First-principles data

According to ωB97M-V//ωB97X-D3(BJ), the gas-phase dissociative ionization e⁻ + Nb(iPr)F4 → Nb(iPr)F3 + F⁺ + 2 e⁻ (remark: not checked against measurements) has a thermochemical threshold energy at 0 K of 22.77 eV.
At the CCSD(T)//ωB97X-D3(BJ) level, the gas-phase dissociative electron attachment e⁻ + AsCl2(OtBu) → AsCl(OtBu) + Cl⁻ (remark: not checked against measurements) shows a thermochemical threshold energy at 0 K of -0.23 eV.
At the PBE0-D3(BJ)//ωB97X-D3(BJ) level, the gas-phase dissociative ionization e⁻ + La(OH)(OiPr)2 → La(OH)(OiPr) + OiPr⁺ (rearranged) + 2 e⁻ (remark: not checked against measurements) shows a thermochemical threshold energy at 0 K of 10.16 eV.
According to CCSD(T)//ωB97X-D3(BJ), the gas-phase dissociative ionization e⁻ + CrO2H(NMe2) → Cr(O)H(NMe2) + O⁺ + 2 e⁻ (remark: not checked against measurements; some of this molecule's thresholds have a large triples correction) has a thermochemical threshold energy at 0 K of 19.35 eV.
At the r2SCAN-D4//ωB97X-D3(BJ) level, the gas-phase ion-pair formation e⁻ + Pt(MeCp)Me2(NH2) → PtMe2(NH2)⁺ + MeCp⁻ + e⁻ (remark: not checked against measurements) shows a thermochemical threshold energy at 0 K of 8.08 eV.
According to ωB97M-V//ωB97X-D3(BJ), the gas-phase dissociative electron attachment e⁻ + MgCp(iPr) → MgCp⁻ + iPr (remark: not checked against measurements) has a thermochemical threshold energy at 0 K of 1.25 eV.
According to B2GP-PLYP-D3(BJ)//ωB97X-D3(BJ), the gas-phase dissociative ionization e⁻ + ScCl3(NMe3) → ScCl3 + NMe3⁺ + 2 e⁻ (remark: not checked against measurements) has a thermochemical threshold energy at 0 K of 9.68 eV.
According to B2GP-PLYP-D3(BJ)//ωB97X-D3(BJ), the gas-phase dissociative ionization e⁻ + ZrCl3(hfac) → ZrCl3 + hfac⁺ (rearranged) + 2 e⁻ (hfac: hexafluoroacetylacetonato) (remark: not checked against measurements) has a thermochemical threshold energy at 0 K of 15.33 eV.